crystal  functional  density [g/cm³]  mean distance to the nearest neighbour [Å]  lattice constant a [Å]  mean distance from the Hf site to its 6 nearest neighbours [Å]  measured
cubic SrHfO3  r2SCAN  7.536  2.223  4.106  2.053  a = 4.08 Å (perovskite, cubic perovskite cell); SrHfO3 (orthorhombic perovskite, Pnma): density 7.6 g/cm³